Calculated properties

[r²SCAN+D4] Ag3I2Cl [R3m]: energy of formation = -0.38 eV/atom